TiAgIn (C2/m) by WC → net spin moment 0.19 μ_B/atom
Al3Fe4, (001)-oriented film, t_film ≈ 10 Å, surface ∥ parent {100}_cubic, outermost Al → In by HISS → net spin moment 1.61 μ_B/atom